Calculated properties

| Crystal | Space group | System | Functional | Remark | Result |
|---|---|---|---|---|---|
| melt-quenched amorphous InGaZnO4 (quench rate 3 K/ps) | - | O atom (bonded to 1 In and 3 Zn; 2.66 Å from the defect) at interstitial H (charge -1; as H on metal; nearest metals Zn at 1.6 Å, Zn at 1.8 Å, Ga at 2.8 Å, Ga at 3.0 Å and In at 3.1 Å) | DFT (r2SCAN) | such values missed their lab check; a learned potential made the glass; usually not the lowest form at this charge | electric quadrupole coupling constant C_Q of the O-17 nucleus -2.95 MHz; EFG asymmetry parameter η 0.63 |
| SiH2I(ads) → SiH2(ads) + I(ads) on NiSi(010) (Ni/Si termination, b < a < c) | - | - | r²SCAN+rVV10//rev-vdW-DF2 | the same calculation in rev-vdW-DF2 missed its lab check | transition-state energy relative to the adsorbed reactant 0.11 eV |
| amorphous HfO2 film surface with an areal OH density of 6.7/nm² | - | reaction O-H* + HfCp2Cl2 → O-Hf(C5H5)Cl2* + CpH (HfCp2Cl2 = dichlorobis(cyclopentadienyl)hafnium) at a full inhibitor layer of butanethiol (bound by BuSH + OH* → C4H9S* + H2O; 3.3 per nm²), less one molecule per cell,, cell footprint 1.19 nm² | HSE06-D3(BJ)//r²SCAN+rVV10 | not checked against measurements; from a constrained structure, not a true saddle; one patch of a glass that a learned potential made | transition-state energy relative to the separated reactants 0.28 eV; barrier height measured from the adsorbed state 1.21 eV; increase in TS energy caused by the inhibitor, relative to the uninhibited surface, each at its best site 1.11 eV |
| MeOH adsorbed on Ir(111), with a quarter layer of O in fcc hollows (2×2) | - | molecularly adsorbed at 0.98 per nm² | rev-vdW-DF2 | not checked against measurements | energy of adsorption, negative when adsorption is favorable -0.88 eV |
| cerium-doped ZrO2 in the polar Pca2_1 phase, Ce on 12.5% of cation sites | - | (001) film, -2% biaxial strain, Zr28Ce4O64 SQS cell, single domain, axis 1 = long axis, axis 3 ∥ P (fluorite reference) | DFT (LDA) | not checked against measurements | piezoelectric stress constant e33 -1.16 C/m2; piezoelectric stress constant e31 0.01 C/m2; piezoelectric stress constant e32 -1.75 C/m2; piezoelectric stress constant e15 0.15 C/m2; piezoelectric stress constant e24 0.96 C/m2 |
| bare Mo(110) | - | ordered monolayer of the phosphonic acid C10H6F17O3P (R-PO(OH)2 → RPO3* + H2, R = 1H,1H,2H,2H-perfluorodecyl), 2.38 molecules per nm², 1 per cell | optB88-vdW on rev-vdW-DF2 geometries | not checked against measurements | monolayer formation energy per molecule from the uncoated substrate and the vapor (negative values favorable) -4.37 eV |
| gas-phase reaction Al(CH3)BrCl → AlBr + CH3Cl | - | - | ωB97M-V//PBE0-D3(BJ) | not checked against measurements | ΔHr(T = 298 K) 283.1 kJ mol⁻¹ |
| a-Si3N4 with 4.3 NH2/nm² and 4.3 NH/nm² | - | reaction N-H* + Ru(EtCp)(NC4H4) → N-Ru(NC4H4)* + EtCpH (Ru(EtCp)(NC4H4) = (ethylcyclopentadienyl)(pyrrolyl)ruthenium), cell footprint 1.16 nm² | HSE06-D3(BJ)//r²SCAN+rVV10 | not checked against measurements; a structure isn't fully relaxed; its edge-sharing tetrahedra may be unusually reactive; one patch of a glass that a learned potential made; the slab has a lower form | reaction energy from the separated reactants to the separated products 2.91 eV; reaction energy for desorption of the gaseous product 2.01 eV |
| HN(CH3)2 adsorbed on Ru(0001) | - | - | rev-vdW-DF2 | this method missed its lab check | Ead (negative = bound) -1.41 eV; ΔEf (vs. CH4(g), NH3(g), H2(g)) 0.48 eV |
| the aqueous cleavage of the Si-Ge bond of Si(GeH3)(OH)2-GeH3 (a cluster model of SiGe) by water (helped by HF) | - | 3 further explicit waters, etchant at 1 mol/L, direct path with no adduct | r²SCAN-D4/SMD//B3LYP-D4 | this method missed its lab check; ωB97M-V's barriers for Ge and SiGe are far above those from measured etch rates | activation free energy at 25 °C (largest rise from the reactants or any earlier minimum) 73.0 kJ mol⁻¹; log10 of the Eyring rate constant per bond (s⁻¹) at 25 °C and 1 M etchant 0.0 |
| amorphous In-Ga oxide (In:Ga = 1:2) | - | Ga atom (bonded to 4 O; 3.91 Å from the defect) at interstitial H (charge -1; as H on metal; nearest metals In at 1.9 Å, In at 1.9 Å, Ga at 2.7 Å, Ga at 2.8 Å and Ga at 3.3 Å) | DFT (r2SCAN) | not checked against measurements; a learned potential made the glass; usually not the lowest form at this charge; without the cell's charged background, about 0.2 eV higher per unit of positive charge; with the core hole its sign may differ | initial-state chemical shift of the Ga 1s binding energy from its mean in the defect-free film 0.11 eV; ΔEB(Ga 1s, initial state) with respect to the same site in the defect-free cell -0.15 eV |
| h-BN | P63/mmc | Cl on N's site | G₀W₀@r²SCAN + r²SCAN+rVV10 relaxation energies | an unsure finite-size correction; a charge may not be stable; the host's gap may be too narrow; not converged with the cell's size; not checked against measurements | (2+/+) double donor level above the valence band 2.35 eV |
| amorphous In-Ga-Zn oxide (In:Ga:Zn = 2:1:1) | - | O atom (bonded to 2 In and 1 Zn at 1.98 to 2.09 Å), defect-free, quenched sample 2 | DFT (r2SCAN) | such values missed their lab check; a learned potential made the glass | electric quadrupole coupling constant C_Q of the O-17 nucleus 3.82 MHz; EFG asymmetry parameter η 0.79 |
| gas-phase reaction InMe2(OCH2CF3) → InMe2 + OCH2CF3 | - | - | PBE0-D3(BJ) | - | length of the In-O bond to the dissociating ligand before dissociation 2.038 angstrom; total bond order to the leaving ligand (Wiberg-Mayer analysis) 0.66; relaxed force constant of the cleaved bond, before cleavage 216 N/m; sum of Bader atomic charges over the leaving ligand in the reactant -0.73 e; bond snapping energy (electronic, unrelaxed fragments) 380 kJ mol⁻¹ |
| gas-phase reaction In(OMe) → In + OMe | - | - | CCSD(T)//PBE0-D3(BJ) | not checked against measurements; spin-orbit coupling is treated only roughly | BDE_298 333.6 kJ mol⁻¹ |
| 4H-SiC | P63mc | Ti on Si's site next to interstitial H, 4H polytype, charge -1, Cs symmetry, local vibrational mode: the highest of 3, mainly a stretch of Ti-H | DFT (r2SCAN) | - | change in harmonic wavenumber upon deuteration at the defect's H site -486.2 1/cm; harmonic frequency ratio r = ω(H)/ω(D) for deuterium substitution of the defect's hydrogen 1.394 |
| CHCCC adsorbed on the Al-terminated Al3Ta(110) surface | - | - | rev-vdW-DF2 | this method missed its lab check | formation energy ΔEf with respect to gaseous CH4 and H2 6.71 eV |
| ZnO (zinc oxide) | - | Zn_i center, charge +2, atom: O with 5 Zn at 2.03 to 2.14 Å, 2.0 Å from the defect | HSE06 ΔSCF on r²SCAN geometries | such values missed their lab check | O 1s core-electron binding energy shift (ΔCEBE) relative to the pristine lattice 1.19 eV |
| gaseous MgBr(NH2) | - | name: amidobromomagnesium | binary-encounter-Bethe (BEB) theory on Hartree-Fock orbitals with an ωB97M-V threshold | not checked against measurements | total electron-impact ionization cross section Q_ion(70 eV) 9.52 Å²; total electron-impact ionization cross section Q_ion(100 eV) 8.92 Å²; total electron-impact ionization cross section Q_ion(200 eV) 6.71 Å²; total electron-impact ionization cross section Q_ion(500 eV) 3.78 Å²; total electron-impact ionization cross section Q_ion(1000 eV) 2.25 Å² |
| Al(acac)Cl* → AlCl* + acac* on the Al/Rh-terminated RhAl(110) surface | - | acac: acetylacetonate | harmonic transition-state theory on rev-vdW-DF2 | this method missed its lab check on barriers; no saddle was found on the path | log10 k_fwd (s⁻¹) at 200 °C 4.4; log10 k_fwd (s⁻¹) at 300 °C 6.5; log10 k_fwd (s⁻¹) at 400 °C 7.8; log10 of the backward rate constant in site⁻¹ s⁻¹ at 300 °C and unit coverages 13.0 |
| Cu2O(100) with 5.6 bridging OH per nm² (a model of copper's native oxide), carrying the product of O-H* + Ru(PhEt)(Et-chd) → O-Ru(PhEt)(Et-chd·H)* | - | reaction Ru(PhEt)(Et-chd·H)* + H2 → RuH(PhEt)(Et-chd·H)* + H* (with that H on an atom that held the fragment), 1.43 nm² surface unit cell, gas-phase pressure of 10 Pa | transition-state theory on r²SCAN+rVV10 | not checked against measurements; a by-product's leaving isn't counted; a lower path may exist; a product has no bond to the surface, and might desorb; other bonds change too; with estimated vibrations | log10 of the net rate per site in s⁻¹ at 150 °C, for this reaction in the absence of competing ones -10.6; log10 of the net rate per site in s⁻¹ at 250 °C, for this reaction in the absence of competing ones -7.9; log10 of the net rate per site in s⁻¹ at 350 °C, for this reaction in the absence of competing ones -5.9; log10 of the net rate per site in s⁻¹ at 450 °C, for this reaction in the absence of competing ones -4.8 |
| clean Si(001) 2×1 | - | reaction SnCl4(g) → SnCl3* + Cl* (dissociative adsorption; the two halves go to the two atoms of one dimer) at whichever two nearby dimer atoms give the lowest path (bare Si and bare Si), cell cross-section 2.36 nm² parallel to the surface | RPBE//r²SCAN+rVV10 | not checked against measurements | product energy referenced to the separated reactants -2.42 eV |
| Br atom loss from gaseous MgClBr to form MgCl | - | - | B2GP-PLYP-D3(BJ)//ωB97X-D3(BJ) | not checked against measurements | bond cleavage energy at 0 K 4.05 eV |
| HfI4 over W(110) half covered by a (2×1) O adlayer in threefold hollows | - | molecularly adsorbed at 0.88 per nm² | vdW-DF2 | - | length of the shortest adsorbate-to-surface Hf-O bond 2.10 angstrom |